CrIrTe in Cmcm, #63 by rVV10 => density of states within about 0.2 eV of the Fermi level 0.432 states/eV per atom, shear modulus (Hill average) 44.74 GPa, Young's modulus (Hill average) 106.5 GPa, Poisson's ratio (Hill average) 0.190
ordered In0.75Al0.25P0.75Sb0.25 in Pmm2, #25, on the lattice of In3AlAs3Sb by LDA (remark: doubtful: the gap is so narrow that the bands may be crossed or inverted) => computed band gap 0.09 eV
Mg4RbSb3 in P4/mmm, #123 by vdW-DF2 (remark: without LO-TO splitting) => highest zone-center phonon frequency 259 cm-1
Al6PdSc2 in P-3m1, #164 by r2SCAN => density 3.763 g/cm³, mean distance to the nearest neighbour 2.613 Å, lattice constant a 5.603 Å, lattice constant c 5.814 Å, mean distance from the Sc site to its 18 nearest neighbours 3.250 Å
Ru4Al3In9 in P1, +2.4% biaxial strain in the (001) plane, other dimensions held by PBEsol => energy relative to the unstrained cell 15.47 meV/atom, mean in-plane stress, positive in tension 4.718 GPa
Al2As2InP in Imm2, #44, at 1 GPa by PET-MAD-S 1.6+D3(BJ) (machine-learned potential) => mean lattice thermal conductivity at 300 K 26.10 W/(m K), mean lattice thermal conductivity at 300 K with a single isotope of each element 26.14 W/(m K)
GeSi3WZr in P4mm, #99 by PET-OMAD-S (machine-learned potential) (remark: without LO-TO splitting) => highest zone-center phonon frequency 344 cm-1
Ga2N4ScY in C2/m, #12, on the lattice of YScIn2N4 by PBEsol (remark: without LO-TO splitting) => highest zone-center phonon frequency 556 cm-1